diffusion of the pair of substitutional Cl and a vacancy on Si sites along the coincidence interface of C54 TiSi2(001) with Si-terminated 3C-SiC(111), matched at 3:7 surface cells, rotated by 10.7°, SiC strained by 1.6% and 1%, with a the shortest axis and c the longest by GGA-PBEsol (remark: the same calculation in r2SCAN missed its lab check; an idealized interface) -> defect segregation energy, E_seg, from the TiSi₂ bulk to the boundary (negative for attraction) -2.84 eV
diffusion of the pair of substitutional Mg and a vacancy on Ti sites along the (011) twin boundary in C54 TiSi2, in the a<b<c setting by GGA-PBEsol (remark: not checked against measurements) -> defect segregation energy, E_seg, from the TiSi₂ bulk to the boundary (negative for attraction) -1.12 eV